First-principles data

formula	space group	case	functional	remark	result
4H-silicon carbide	P63mc	vanadium substituting for Si adjacent to B substituting for Si, 4H polytype, charge -1, spin 1/2, on the hexagonal site of Si and the quasi-cubic site of Si, about C1 symmetry, nucleus: Si with 4 C at 1.85 to 1.89 Å, 3.11 Å from the atom with the most spin	DD-PBE0 on HSE06 geometries	-	net unpaired spin inside the atomic Voronoi polyhedron 0.011 electrons
the aqueous cleavage of the Si-Si bond of SiH3-SiH3 (a cluster model of silicon) by OH⁻	-	6 further explicit waters, etchant at 1 mol/L, associative path	PBE0-D3(BJ)/SMD//B3LYP-D4	this method missed its lab check	ΔG of the reactant complex vs. separated reactants (25 °C) 25.4 kJ/mol; first transition-state free energy with respect to infinitely separated reactants (silicon–oxygen bond formation and hydrogen transfer, 25 °C) 49.3 kJ/mol; free-energy difference at 25 °C (first intermediate, an adduct, minus separated reactants) 40.4 kJ/mol; ΔG(TS2, Si–Si cleavage) vs. separated reactants at 25 °C 48.2 kJ/mol; free energy of intermediate 2, with the bond cleaved and a new group on the centre, relative to the isolated reactants at 25 °C 32.1 kJ/mol; ΔG‡ for H transfer via TS3 measured from the separated reactants at 25 °C 29.2 kJ/mol
vacancy-compensated Nd-doped Pca2₁ HfO2, Nd on 6.25% of cation sites and vacancies on 1.56% of O sites	-	(111) film with ε_xx = ε_yy = +2% in the film plane, one Hf30Nd2O63 SQS supercell, homogeneous reversal, former spacer layers carrying the polarization afterwards and former polar layers acting as spacers	LDA	not checked against measurements	total energy change on polarization reversal with the dopant configuration frozen 15.2 meV per formula unit; half of the polarisation reversal 2P_s along the c-axis 42.2 μC cm⁻²
monoclinic P21/c HfO2 with 6.25% cation-site Mg doping and 3.12% of O sites vacant for charge compensation	-	lattice-matched to the polar phase's (111) plane under -2% biaxial strain, own minimum-energy orientation, cation disorder from a single Hf30Mg2O62 SQS	HSE06 on r2SCAN+rVV10 geometries	not checked against measurements; the monoclinic phase is strongly distorted	E_HOMO − E_HOMO(polar Pca2_1 film), anion-aligned -0.09 eV; conduction band minimum relative to that of the polar Pca21 film (aligned at the anions) 0.06 eV